First-principles data

HSE06 run on α-quartz SiO2, P_i diffusion, path: the lowest for long-range travel along one line, charge -1 (remark: a rival form or path lies close; not checked against measurements) finished: volume of migration, defined as +∂Em/∂p = -21.9 Å³, ∂Em/∂ε_biax in the (001) plane, tensile strain positive = 94 meV/%, min. dE_m/dε over orientations (uniaxial stress ∥ [100], tensile ε > 0) = 26 meV/%, maximum strain derivative of the migration barrier over orientations, uniaxial stress along [100] (tensile strain positive) = 62 meV/%
PBEsol run on Ta [Im-3m], Ru migration by the vacancy mechanism, path: the lowest for long-range travel, on Ta's site, paired with a vacancy of Ta (remark: this method missed its lab check) finished: volume of migration, defined as +∂Em/∂p = 1.6 Å³, dE_m/dε for in-plane biaxial strain, (110) plane (ε > 0 in tension, min. over orientations) = -35 meV/%, dE_m/dε for in-plane biaxial strain, (110) plane (ε > 0 in tension, max. over orientations) = -6 meV/%, strain sensitivity of the diffusion (migration) barrier, ∂Em/∂ε, uniaxial stress along [100], tension positive = -6 meV/%
r2SCAN run on hexagonal La2O3, V_La-mediated In_La diffusion, path: the lowest for long-range travel within one plane, charge -3 (remark: a rival form or path lies close; not checked against measurements) finished: volume of migration, defined as +∂Em/∂p = 1.5 Å³, ∂Em/∂ε_biax in the (001) plane, tensile strain positive = 114 meV/%, min. dE_m/dε over orientations (uniaxial stress ∥ [100], tensile ε > 0) = -22 meV/%, maximum strain derivative of the migration barrier over orientations, uniaxial stress along [100] (tensile strain positive) = 90 meV/%
HSE06 run on c-Si, Li_i diffusion, path: the lowest for long-range travel, charge +1 (remark: the same calculation in r2SCAN missed its lab check) finished: volume of migration, defined as +∂Em/∂p = 2.7 Å³, ∂Em/∂ε_biax in the (001) plane, tensile strain positive = -21 meV/%, min. dE_m/dε over orientations (uniaxial stress ∥ [110], tensile ε > 0) = -22 meV/%, maximum strain derivative of the migration barrier over orientations, uniaxial stress along [110] (tensile strain positive) = 3 meV/%
r2SCAN run on alpha-Al2O3 [R-3c], F migration by the vacancy mechanism, path: the lowest for long-range travel, on O's site, paired with a vacancy of O, charge +3 (remark: the pair may not be bound; a rival form or path lies close; not checked against measurements) finished: volume of migration, defined as +∂Em/∂p = 2.0 Å³, ∂Em/∂ε_biax in the (001) plane, tensile strain positive = -81 meV/%, min. dE_m/dε over orientations (uniaxial stress ∥ [100], tensile ε > 0) = -65 meV/%, maximum strain derivative of the migration barrier over orientations, uniaxial stress along [100] (tensile strain positive) = 12 meV/%
r2SCAN run on monoclinic ZrO2 [P2_1/c], V_O-mediated N_O diffusion, path: the lowest for long-range travel within one plane, charge +1 (remark: a rival form or path lies close; not checked against measurements) finished: volume of migration, defined as +∂Em/∂p = -3.4 Å³, ∂Em/∂ε_biax in the (001) plane, tensile strain positive = -42 meV/%, strain sensitivity of the diffusion (migration) barrier, ∂Em/∂ε, uniaxial stress along [100], tension positive = 8 meV/%
PBEsol run on zinc-blende GaAs [F-43m], Zn_i diffusion, path: the lowest for long-range travel, charge +2 (remark: the same calculation in r2SCAN missed its lab check) finished: volume of migration, defined as +∂Em/∂p = 0.5 Å³, ∂Em/∂ε_biax in the (001) plane, tensile strain positive = -3 meV/%, min. dE_m/dε over orientations (uniaxial stress ∥ [110], tensile ε > 0) = -6 meV/%, maximum strain derivative of the migration barrier over orientations, uniaxial stress along [110] (tensile strain positive) = 3 meV/%
HSE06 run on wurtzite AlN [P63mc], Hf migration by the interstitial mechanism, path: the lowest for long-range travel within one plane, charge +2 (remark: a rival form or path lies close; not checked against measurements) finished: volume of migration, defined as +∂Em/∂p = -0.3 Å³, ∂Em/∂ε_biax in the (001) plane, tensile strain positive = -73 meV/%, min. dE_m/dε over orientations (uniaxial stress ∥ [100], tensile ε > 0) = -71 meV/%, maximum strain derivative of the migration barrier over orientations, uniaxial stress along [100] (tensile strain positive) = 42 meV/%
PBEsol run on monoclinic HfO2, Mo_i diffusion, path: the lowest for long-range travel along one line, charge +2 (remark: a rival form or path lies close; not checked against measurements) finished: volume of migration, defined as +∂Em/∂p = 10.1 Å³
HSE06 run on cubic diamond (C), Mn_i diffusion, path: the lowest for long-range travel, charge 0 (remark: a change of spin could lower the barrier; the same calculation in r2SCAN missed its lab check) finished: volume of migration, defined as +∂Em/∂p = 1.6 Å³, ∂Em/∂ε_biax in the (001) plane, tensile strain positive = -84 meV/%, min. dE_m/dε over orientations (uniaxial stress ∥ [110], tensile ε > 0) = -212 meV/%, maximum strain derivative of the migration barrier over orientations, uniaxial stress along [110] (tensile strain positive) = 128 meV/%
PBEsol run on hcp Co [P63/mmc], C migration by the interstitial mechanism, path: the lowest for long-range travel within one plane (remark: the same calculation in RPBE missed its lab check) finished: volume of migration, defined as +∂Em/∂p = 1.5 Å³, ∂Em/∂ε_biax in the (001) plane, tensile strain positive = 49 meV/%, min. dE_m/dε over orientations (uniaxial stress ∥ [100], tensile ε > 0) = -19 meV/%, maximum strain derivative of the migration barrier over orientations, uniaxial stress along [100] (tensile strain positive) = 31 meV/%
r2SCAN run on 4H-SiC [P6_3mc], Au_i diffusion, path: the lowest for long-range travel within one plane, charge -1 (remark: a rival form or path lies close; not checked against measurements) finished: volume of migration, defined as +∂Em/∂p = 4.0 Å³, ∂Em/∂ε_biax in the (001) plane, tensile strain positive = -115 meV/%, min. dE_m/dε over orientations (uniaxial stress ∥ [100], tensile ε > 0) = -127 meV/%, maximum strain derivative of the migration barrier over orientations, uniaxial stress along [100] (tensile strain positive) = 82 meV/%